Formula; Case; Method; Remark; Result
step from cyclo[C(CHCH2)CHCHCHCH]* and O* (initial state) to cyclo[C(CHCH)CHCHCHCH]* and OH* (final state) on the Co(0001) facet; -; RPBE//rev-vdW-DF2; not checked against measurements; ΔE_rxn (species adsorbed separately) 0.31 eV
reaction Al(CH3CH(CH2)CH3)(acac)* → Al(CH3CH(CH2)CH3)* + acac* on Al-terminated RuAl(100); acac: acetylacetonate; RPBE//rev-vdW-DF2; this method puts whole depositions too far uphill; ΔE_rxn (species adsorbed separately) 1.68 eV
OH-terminated amorphous Ta2O5 (4.7 OH nm⁻²); "reaction O-H* + Hf(NMe2)4 → O-Hf(NMe2)3* + HNMe2 (Hf(NMe2)4 = tetrakis(dimethylamido)hafnium) at a full inhibitor layer of acetylacetone (enol) (bound by Hacac + OH* → C5H7O2* + H2O; 3.1 per nm²), lateral cell area: 1.27 nm²"; optB88-vdW//r2SCAN+rVV10; "not checked against measurements; one patch of a glass that a learned potential made; the separated products may be too high; the slab has a lower form"; E(separated products) − E(separated reactants) -1.81 eV
clean (0001) surface of ruthenium; "reaction AlCl3 → AlCl2* + Cl* at a full inhibitor layer of aniline (bound by aniline → C6H6N* + ½ H2; 1.9 per nm²), lateral cell area: 1.57 nm²"; rev-vdW-DF2//r2SCAN+rVV10; not checked against measurements; ΔEr for forming the adsorbed products from the non-interacting reactants -3.38 eV
Al–CH3CH(CH2)CH3 bond cleavage in Al(CH3CH(CH2)CH3)(Cp)* to give Al(Cp)* and CH3CH(CH2)CH3* on the Al/Ir-terminated (110) surface of IrAl; -; rev-vdW-DF2; this method puts whole depositions too far uphill; ΔE_rxn (species adsorbed separately) 0.34 eV
a-MoO3 surface (4.1 OH nm⁻²) representing the native oxide of molybdenum; reaction MoCp2H2 → MoH(C5H5)2* + H* (MoCp2H2 = bis(cyclopentadienyl)dihydridomolybdenum), lateral cell area: 1.46 nm²; r2SCAN+rVV10; "not checked against measurements; one patch of a glass that a learned potential made"; ΔEr for forming the adsorbed products from the non-interacting reactants -0.86 eV
elementary step SiH3N(CH3)2* + * → SiH2N(CH3)2* + H* on NbSi2(10-12) with Si termination; -; rev-vdW-DF2; not checked against measurements; ΔE_rxn (species adsorbed separately) -0.46 eV
loss of a C atom from CCHCHCHCHC* to the Ir(111) surface, leaving CHCHCHCHC* + C*; -; optB88-vdW//rev-vdW-DF2; not checked against measurements; ΔE_rxn (species adsorbed separately) 0.14 eV
4H-SiC(0001) slab with every top-layer silicon atom terminated by one OH group; reaction Mo(CO)6 → Mo(CO)5* + CO, lateral cell area: 0.98 nm²; rev-vdW-DF2//r2SCAN+rVV10; "not checked against measurements; on the hexagonally stacked one of this polytype's two terraces"; "ΔEr for forming the adsorbed products from the non-interacting reactants 0.71 eV; E(separated products) − E(separated reactants) 0.85 eV; desorption energy of the gaseous by-product 0.13 eV"
SiO2(101) surface (α-cristobalite) bearing 4.9 OH/nm² as single silanols; "reaction O-AlEt2* → O-AlHEt* + CH2=CH2 (β-hydride elimination; following O-H* + AlEt3 → O-AlEt2* + C2H6; the grafted Al is bonded to one O and one OH of the surface), 1.63 nm² slab cell"; HSE06-D3(BJ)//r2SCAN+rVV10; not checked against measurements; "reaction energy with products at infinite separation 1.71 eV; overall reaction energy to separated products, best site found 1.46 eV; reaction energy to the adsorbed products, before desorption 1.48 eV; desorption energy of the gaseous product 0.23 eV"
surface reaction C5* (ring) → CCCCC* on Mo(110); ring-C5: a ring of bare carbon atoms; RPBE//rev-vdW-DF2; not checked against measurements; ΔE_rxn (species adsorbed separately) -1.28 eV
the reaction cyclo[CH2CH2CHCHCH]* → CpH* + H* on Cu(111); -; optB88-vdW//rev-vdW-DF2; not checked against measurements; ΔE_rxn (species adsorbed separately) 0.16 eV
cleavage of CH2C* into CH2* and adsorbed carbon on θ-CuAl2(001) terminated by Al; -; RPBE//rev-vdW-DF2; not checked against measurements; ΔE_rxn (species adsorbed separately) -0.15 eV
dissociation step *Ni(PF3)4 → *Ni(PF3)3 + *PF3 on the (110) facet of NiAl terminated by both Al and Ni; -; rev-vdW-DF2; this method puts whole depositions too far uphill; ΔE_rxn (species adsorbed separately) -1.19 eV
clean TiN(100); "reaction MoO2Cl2 → MoO2Cl* + Cl* at a full inhibitor layer of pivalic acid (bound by tBuCOOH → C5H9O2* + ½ H2; 3.9 per nm²), lateral cell area: 1.78 nm²"; rev-vdW-DF2//r2SCAN+rVV10; "not checked against measurements; a product has no bond to the surface, and might desorb; the reference layer relaxed to a lower form"; ΔEr for forming the adsorbed products from the non-interacting reactants 0.98 eV
β-Si3N4(0001) surface with 6.0 NH2/nm² and 6.0 NH/nm²; "reaction N-H* + N-HfCl3* → (N)2HfCl2* + HCl (later ligand exchange; following N-H* + HfCl4 → N-HfCl3* + HCl; the grafted Hf is bonded to one N and three NH2 of the surface), 1.50 nm² slab cell"; RPBE//r2SCAN+rVV10; not checked against measurements; "reaction energy with products at infinite separation 0.91 eV; reaction energy to the adsorbed products, before desorption 0.79 eV; desorption energy of the gaseous product 0.12 eV"